{"formula": "GeSb2Se4", "sg": "R3m", "xc": "r2SCAN+rVV10", "remark": "doubtful", "effective mass of electrons [m_0]": 0.17}
{"formula": "ZrVC2", "sg": "P4/mmm", "case": "neutral C vacancy (next to 2 V and 4 Zr), under +1.5% of biaxial strain in the (001) plane, 32-atom cell, from the pure elements", "xc": "PET-MAD-S 1.6 (machine-learned potential)", "ΔEf [eV]": 0.7}
{"formula": "beta-LiAl", "sg": "Fd-3m", "case": "Ag substituting for Li, 1 in 16", "xc": "LDA", "average DOS within approximately ±0.4 eV of the Fermi level [states/eV per atom]": 0.184}
{"formula": "AlAsGaN", "sg": "P3m1", "case": "(112̄0) surface, 3.6 Å thick layer", "xc": "PBEsol", "electron affinity (EA) [eV]": 3.3}
{"formula": "PdNiSi2", "sg": "Pmn21", "case": "(100) surface, 5.1 Å film", "xc": "PBE", "average nearest-neighbor distance ⟨dNN⟩ [Å]": 2.302, "geometric slab thickness excluding atomic radii [Å]": 3.433, "minimum nearest-neighbour distance [Å]": 2.248}
{"formula": "O₆Se₂Si", "sg": "P2₁/c", "xc": "SevenNet-l3i5 (machine-learned potential)", "isotropic shear modulus μ (Hill approximation) [GPa]": 28.89, "modulus of elasticity (Hill average) [GPa]": 71.70, "ν_VRH": 0.241, "longitudinal sound velocity vl (polycrystalline) [km/s]": 4.737, "vt (polycrystal) [km/s]": 2.767, "Debye temperature derived from elastic moduli [K]": 381.0}
{"formula": "Al₂CaSi₂", "case": "(112̄0)-oriented film, roughly 8 Å in thickness, outermost Ca sites occupied by Mg", "xc": "PBE", "electron affinity (EA) [eV]": 4.2}
{"formula": "2H-GaCuO2", "sg": "P63/mmc", "case": "(10-10) surface, 7.9 Å film", "xc": "PBE", "γ_surf [J/m²]": 0.6}